Simulation summary

formula  case  theory  remark  result
a shorted capacitor of tetragonal (P4mm) PbZr0.5Ti0.5O3 (001) between Rh-ended RhAl(001) electrodes  17 cation planes thick, ending in PbO, ordered alloy, CsCl-type RhAl strained to fit the film, abrupt single-domain model, planes counted from the interface that the polarization points away from  r2SCAN+rVV10  not checked against measurements; the electrode is strained by up to 5.2%  mean Bader charge per cation in cation plane 7 1.40 e; mean Bader charge per cation in cation plane 8 2.46 e; mean Bader charge per cation in cation plane 9 1.40 e; mean Bader charge per cation in cation plane 10 2.46 e; mean Bader charge per cation in cation plane 11 1.40 e; mean Bader charge per cation in cation plane 12 2.46 e
a shorted capacitor of wurtzite Al0.86Sc0.14N (0001) between N-ended NbN(111) electrodes  8 cation planes thick, ordered alloy with zigzag chains of the rarer cation, rock-salt NbN strained to fit the film, single domain, planes counted from the interface that the polarization points away from  r2SCAN+rVV10  not checked against measurements; an electrode reconstructed; an interface reacted  mean Bader charge per cation in cation plane 7 2.32 e; mean Bader charge per cation in cation plane 8 2.32 e
MFM capacitor at 0 V (ferroelectric: tetragonal P4mm BaTiO₃ (001), both electrodes: Pt (001))  17 cation planes, TiO₂ termination, platinum (fcc) strained to fit the film, abrupt single-domain model, tin replacing every outermost cation at the top interface, P directed toward the top, counting planes from the interface P points away from  r2SCAN+rVV10  not checked against measurements  mean Bader charge per cation in cation plane 7 2.28 e; mean Bader charge per cation in cation plane 8 1.57 e; mean Bader charge per cation in cation plane 9 2.28 e; mean Bader charge per cation in cation plane 10 1.57 e; mean Bader charge per cation in cation plane 11 2.28 e; mean Bader charge per cation in cation plane 12 1.57 e
a shorted capacitor of polar (Pca21) Hf0.5Zr0.5O2 (001) between Ti-ended TiC(111) electrodes  8 cation planes thick, ordered alloy, rock-salt TiC strained to fit the film, abrupt single-domain model, polarization counted from cubic fluorite, polarized from bottom to top, with one O moved from the film's outermost layer into the electrode at the top interface, one per 79 Å², neutral cell, planes counted from the interface that the polarization points away from  r2SCAN+rVV10  not checked against measurements; an electrode reconstructed; the defect may be spread over several sites; the film became distorted at an interface  mean Bader charge per cation in cation plane 7 2.45 e; mean Bader charge per cation in cation plane 8 1.96 e
short-circuited Mo(110)/Hf₀.₅Zr₀.₅O₂(001)/Mo(110) capacitor with a polar Pca2_1 film  8 cation planes thick, ordered alloy, bcc Mo strained to fit the film, abrupt single-domain model, polarization counted from cubic fluorite, with Sc in place of all the outermost cations and 1/2 O removed for each outermost cation at its top interface, polarized toward the top interface, planes counted from the interface that the polarization points away from  r2SCAN+rVV10  not checked against measurements; the film became distorted at an interface  mean Bader charge per cation in cation plane 7 2.65 e; mean Bader charge per cation in cation plane 8 1.90 e
a shorted capacitor of wurtzite Al0.67Sc0.33N (0001) between Ti-ended TiN(111) electrodes  8 cation planes thick, ordered alloy with zigzag chains of the rarer cation, rock-salt TiN strained to fit the film, single domain, with 1/3 F added for each outermost cation at its top interface, polarized toward the top interface, planes counted from the interface that the polarization points away from  r2SCAN+rVV10  not checked against measurements; the electrode is strained by up to 5.6%  mean Bader charge per cation in cation plane 7 2.23 e; mean Bader charge per cation in cation plane 8 1.99 e
MFM capacitor at 0 V (ferroelectric: tetragonal P4mm PbTiO₃ (001), both electrodes: Au (001))  16 cation planes thick, ending in TiO₂ below and PbO above, fcc Au strained to fit the film, abrupt single-domain model, polarized toward the top interface, planes counted from the interface that the polarization points away from  r2SCAN+rVV10  not checked against measurements; the electrode is strained by up to 5.7%  mean Bader charge per cation in cation plane 7 2.31 e; mean Bader charge per cation in cation plane 8 1.43 e; mean Bader charge per cation in cation plane 9 2.31 e; mean Bader charge per cation in cation plane 10 1.43 e; mean Bader charge per cation in cation plane 11 2.31 e; mean Bader charge per cation in cation plane 12 1.43 e
a shorted capacitor of polar (Pca21) Hf0.5Zr0.5O2 (001) between Ti-ended TiN(111) electrodes  8 cation planes thick, ordered alloy, rock-salt TiN strained to fit the film, abrupt single-domain model, polarization counted from cubic fluorite, with Ru in place of the metal of the electrode's first plane at its top interface, polarized toward the top interface, planes counted from the interface that the polarization points away from  r2SCAN+rVV10  not checked against measurements  mean Bader charge per cation in cation plane 7 2.66 e; mean Bader charge per cation in cation plane 8 2.41 e